- tetragonal SrRhGa(100) (P4/nmm), d_slab = 4.4 Å: r²SCAN surface formation energy 0.98 J m⁻²
- FeIr2Pd (R3m), (11-20) surface, 6.7 Å film: HSE06 (remark: doubtful: it includes the strain energy of another functional's geometry) surface formation energy 2.03 J m⁻²
- FePd8 (I4/mmm), (110) surface, 11.6 Å film: BEEF-vdW (remark: doubtful: it includes the strain energy of another functional's geometry) surface formation energy 1.43 J m⁻²
- rhombohedral Au2Sn3(10-11) (R-3c), d_slab = 11.7 Å: PET-MAD-S 1.6 (machine-learned potential) surface formation energy 0.52 J m⁻²